1. Ti4CoZn3 in P4/mmm, (110) surface, 8.5 Å film: PBEsol magnetic moment 0.3 μB/atom
2. Fe$_2$ZrSi$_2$ (100) surface in I4/mmm, No. 139, 5.7 Å thick layer: optB88-vdW magnetic moment 0.3 μB/atom
3. Co4Pt3 in I4/mmm, (100) surface, 5.3 Å film: r2SCAN (remark: doubtful: the cells may differ in a second way, such as a distortion that only some of them made, so their differences needn't come from the stated change) magnetic moment 1.3 μB/atom
4. MnTi$_2$S$_4$ in C2/m, No. 12: r2SCAN (remark: doubtful) magnetic moment 0.4 μB/atom
5. nickel tungsten oxide in P2$_1$/c, No. 14: r2SCAN magnetic moment 0.3 μB/atom
6. NbCo$_5$ (100) surface in Cmmm, No. 65, 5.3 Å thick layer: PBEsol magnetic moment 1.0 μB/atom
7. Cs$_2$MoOF$_5$ (100) surface in I4mm, No. 107, 12.9 Å thick layer: r2SCAN+D3(BJ) magnetic moment 0.1 μB/atom
8. CsRb$_3$Ir$_2$Cl$_2$Br$_{10}$ in Pmm2, No. 25: PBEsol magnetic moment 0.1 μB/atom
9. V$_2$IrTe$_6$ (010) surface in C2/m, No. 12, 7.9 Å thick layer: r2SCAN magnetic moment 0.4 μB/atom
10. ZrCo$_2$P$_2$, film with its surfaces parallel to the (100) planes, thickness: approx. 7 Å, indexing: ordered cell: HSE12 magnetic moment 0.5 μB/atom
11. HfCo$_4$As$_2$ (100) surface in P4$_2$/mnm, No. 136, 7.0 Å thick layer: HISS magnetic moment 1.1 μB/atom
12. FePt5 in P4/mmm, (110) surface, 5.8 Å film: PBEsol magnetic moment 0.6 μB/atom
13. CaFe$_2$Si$_2$ in Fmmm, No. 69: HSE06 (remark: doubtful: the cell isn't fully relaxed) magnetic moment 0.9 μB/atom
14. Fe$_8$Ga (110) surface in I4/mmm, No. 139, 17.9 Å thick layer: r2SCAN magnetic moment 2.4 μB/atom
15. MnFe$_2$Ni$_3$ (100) surface in C2/m, No. 12, 7.4 Å thick layer: PBEsol magnetic moment 1.5 μB/atom
16. KMoPO$_5$Cl in P4/nmm, No. 129: r2SCAN+rVV10 magnetic moment 0.1 μB/atom
17. MnAg$_3$S$_4$ in I-42m, No. 121: PBEsol magnetic moment 0.2 μB/atom
18. Ta$_3$FeIr$_4$ in Cmmm, No. 65: r2SCAN magnetic moment 0.3 μB/atom
19. NbCr (110) surface in Pm-3m, No. 221, 4.3 Å thick layer: rVV10 magnetic moment 0.7 μB/atom
20. U2Rh2In in P4/mbm: PBEsol+SOC (remark: doubtful) magnetic moment 0.4 μB/atom
21. WRhNi$_6$ (100) surface in I4/mmm, No. 139, 9.1 Å thick layer: r2SCAN magnetic moment 0.2 μB/atom
22. MnRuRhSi in F-43m, No. 216: r2SCAN magnetic moment 1.0 μB/atom
23. iron monoaluminide in Imma, No. 74: HSE06 magnetic moment 1.2 μB/atom
24. IrCo$_8$ (001) surface in I4/mmm, No. 139, 7.0 Å thick layer: HSE06 (remark: doubtful: the cells may be in different spin or electronic states, so their differences needn't come from the stated change) magnetic moment 1.9 μB/atom
25. DyCuOSe in P4/nmm, No. 129: rMS-RPBEl (remark: not the ground state) magnetic moment 1.2 μB/atom
26. CrRh3 in Pm-3m: LDA magnetic moment 0.3 μB/atom
27. Rb$_2$CuCl$_2$Br$_2$ in Cmce, No. 64: r2SCAN magnetic moment 0.1 μB/atom
28. Fe2Te in P-3m1, sheet, 1 layer: rVV10 magnetic moment 1.2 μB/atom
29. MnFe$_4$ in I4/mmm, No. 139: r2SCAN-L magnetic moment 2.0 μB/atom
30. Ta$_4$Nb$_4$Mo, film with its surfaces parallel to the (110) planes, film thickness ~14 Å, plane indexed on the ordered lattice, Ti replacing the outermost Nb atoms: PBEsol magnetic moment 0.3 μB/atom
31. MgCo$_3$Al$_2$, film with its surfaces parallel to the (110) planes, approx. thickness 8 Å, In instead of the outermost Al: r2SCAN magnetic moment 0.7 μB/atom
32. IrNiPd4 in Amm2: r2SCAN magnetic moment 0.5 μB/atom